First-principles data

the gas-phase dissociative ionization e⁻ + SiClI3 → SiClI2 + I⁺ + 2 e⁻
functional: r²SCAN-D4//ωB97X-D3(BJ)
remark: not checked against measurements
thermodynamic threshold (T = 0 K): 13.13 eV

gaseous RhCp(thf)⁻, quartet, in loosely held pieces, anion of: (cyclopentadienyl)(tetrahydrofuran)rhodium
functional: ωB97X-D3(BJ)
remark: a ground state's spin is unsure
Hirshfeld charge on Rh: -0.28 e
Hirshfeld spin population on the Rh atom: 2.52

P at the Σ9 (221)[1-10] symmetric tilt grain boundary in fcc Ir, interstitial, 1.13 solute atoms per nm²
functional: PBEsol + Landauer transport
remark: the same calculation in r2SCAN missed its lab check on pure metals' clean boundaries; may not be converged
increase in resistance-area product over the clean boundary: 0.031 fΩ m²
specific resistance: 0.641 fΩ m²
mean electron reflectance: 55.9 %
G/A (Landauer): 0.8715 ×10¹⁵ S/m²

a-InGaZnO₄ (cooling rate 3 K/ps), 24 Zn atoms, defect-free, quenched sample 7
functional: r²SCAN with semicore states
remark: such values missed their lab check; a learned potential made the glass
mean absolute ⁶⁷Zn NQCC (C_Q) over all Zn nuclei: 21.9 MHz
⟨abs(C_Q)⟩ of ⁶⁷Zn over the 21 sites with 4 Zn–O bonds each: 22.8 MHz
⟨abs(C_Q)⟩ of ⁶⁷Zn over the 3 sites with 5 Zn–O bonds each: 15.6 MHz